Simulation summary

According to DFT-HSE06, Pt4Ta3Nb (I4/mmm) (on the lattice of Pt4NbV3) has a density of states within about 0.2 eV of the Fermi level of 0.329 states/eV per atom.

According to WC, Ca2Ir2GaSi (P4mm) has a density of states within about 0.2 eV of the Fermi level of 0.466 states/eV per atom.

According to r2SCAN+SOC, SrRuO3 (I4/mcm) (+1% uniaxial strain along [001]) has a density of states within about 0.2 eV of the Fermi level of 0.256 states/eV per atom, a largest spin moment on one atom of 1.425 μB and a largest orbital moment on one atom, in size of 0.031 μB. As measured, unstrained SrRuO3 (perovskite, Pnma) has an ordered moment of 1.4 μB (for Ru, neutron diffraction).

At the DFT-PBEsol level, CSiGe2 (Pmm2) shows a density of states within about 0.2 eV of the Fermi level of 0.221 states/eV per atom and a mean Fermi velocity of 9.208 10⁵ m/s.

At the optB88-vdW level, Ca2Rh2Zn (Immm) shows a density of states within about 0.2 eV of the Fermi level of 0.566 states/eV per atom.

At the DFT-PBEsol level, VAu4 (I4/mmm) shows a density of states within about 0.2 eV of the Fermi level of 0.630 states/eV per atom.

According to DFT (LDA), L21 TaCo2Ga has a density of states within about 0.2 eV of the Fermi level of 0.838 states/eV per atom, a mean Fermi velocity of 2.205 10⁵ m/s, a spin polarisation near the Fermi level of -9.76 % and a largest spin moment on one atom of 0.754 μB.

According to DFT-PBEsol, Ag2Te (P6_3/mmc) has a density of states within about 0.2 eV of the Fermi level of 0.315 states/eV per atom.

At the BEEF-vdW level, YPdCdGe2 (I-4m2) shows a density of states within about 0.2 eV of the Fermi level of 0.252 states/eV per atom.

According to optPBE-vdW, Sc2In2N (R-3m) has a density of states within about 0.2 eV of the Fermi level of 0.601 states/eV per atom.

At the DFT-HSE06 level, CSi3 (Pmn2_1) shows a density of states within about 0.2 eV of the Fermi level of 0.065 states/eV per atom.

According to sX-LDA, LaRh2Zn3 (P6/mmm) has a density of states within about 0.2 eV of the Fermi level of 0.376 states/eV per atom.

At the MS-B86bl level, Ta3WMo2 (P4/mmm) shows a density of states within about 0.2 eV of the Fermi level of 0.679 states/eV per atom.

According to r2SCAN+rVV10, VNi5 (F-43m) has a density of states within about 0.2 eV of the Fermi level of 0.756 states/eV per atom.

According to OFR2, SrYAl4 (F-43m) (+1% biaxial strain in the (110) plane) has a density of states within about 0.2 eV of the Fermi level of 0.570 states/eV per atom, an energy relative to the unstrained cell of 1.635 meV/atom and a mean in-plane stress, positive in tension of 1.405 GPa.

At the LAK level, Ir4N (Pm-3m) (on the lattice of Co4N) shows a density of states within about 0.2 eV of the Fermi level of 0.940 states/eV per atom.